DFT results

Q: What does B2GP-PLYP-D3(BJ)//ωB97X-D3(BJ) give for the electron-impact fragmentation of Ga(OH)2 gas into the positive ion Ga(OH)⁺ and the negative ion OH⁻ (remark: not checked against measurements)?
A: The thermodynamic energy threshold E_thr at 0 K is 9.99 eV.

Q: What does CCSD(T)//ωB97X-D3(BJ) give for the gas-phase dissociative ionization e⁻ + ZnMeF → ZnF⁺ + CH3 + 2 e⁻ (remark: not checked against measurements)?
A: The thermodynamic energy threshold E_thr at 0 K is 12.68 eV.

Q: What does ωB97M-V//ωB97X-D3(BJ) give for the gas-phase dissociative electron attachment e⁻ + SbH2(NMe2) → SbH(NMe2)⁻ + H (remark: not checked against measurements)?
A: The thermodynamic energy threshold E_thr at 0 K is 1.49 eV.

Task: estimate the r2SCAN-D4//ωB97X-D3(BJ) result for dissociative electron attachment to gas-phase BF(OH)2 yielding F⁻ and B(OH)2 (remark: not checked against measurements).
Answer: thermodynamic energy threshold E_thr at 0 K 3.76 eV

Q: What does PBE0-D3(BJ)//ωB97X-D3(BJ) give for the gas-phase dissociative electron attachment e⁻ + GaH2(SMe) → GaH2 + SMe⁻ (remark: not checked against measurements)?
A: The thermodynamic energy threshold E_thr at 0 K is 1.79 eV.

Task: estimate the CCSD(T)//ωB97X-D3(BJ) result for the dissociative attachment of a free electron to SiClBrI2 (gas phase, products SiBrI2⁻ and Cl) (remark: not checked against measurements).
Answer: thermodynamic energy threshold E_thr at 0 K 1.12 eV

Q: What does CCSD(T)//ωB97X-D3(BJ) give for the gas-phase electron-impact dissociative ionization e + VO2F → VO2⁺ + F + 2e (remark: not checked against measurements; some of this molecule's thresholds have a large triples correction)?
A: The thermodynamic energy threshold E_thr at 0 K is 14.22 eV.

Task: estimate the CCSD(T)//ωB97X-D3(BJ) result for the gas-phase ion-pair formation e⁻ + InMe3(PH3) → InMe3⁻ + PH3⁺ + e⁻ (remark: not checked against measurements).
Answer: thermodynamic energy threshold E_thr at 0 K 9.84 eV

Q: What does r2SCAN-D4//ωB97X-D3(BJ) give for the gas-phase dissociative electron attachment e⁻ + TaCl3(OiPr) → TaCl3⁻ + OiPr (remark: not checked against measurements; a ground state's spin is unsure)?
A: The thermodynamic energy threshold E_thr at 0 K is 3.29 eV.

Q: What does ωB97M-V//ωB97X-D3(BJ) give for the electron-induced heterolytic cleavage TiCl3I → TiCl2I⁺ + Cl⁻ in the gas phase (remark: not checked against measurements)?
A: The thermodynamic energy threshold E_thr at 0 K is 8.99 eV.

Q: What does PBE0-D3(BJ)//ωB97X-D3(BJ) give for the gas-phase dissociative ionization e⁻ + Ag(allyl) → Ag⁺ + allyl + 2 e⁻ (remark: not checked against measurements)?
A: The thermodynamic energy threshold E_thr at 0 K is 8.77 eV.

Task: estimate the B2GP-PLYP-D3(BJ)//ωB97X-D3(BJ) result for the gas-phase dissociative ionization e⁻ + MoCl → Mo + Cl⁺ + 2 e⁻ (remark: not checked against measurements).
Answer: thermodynamic energy threshold E_thr at 0 K 16.73 eV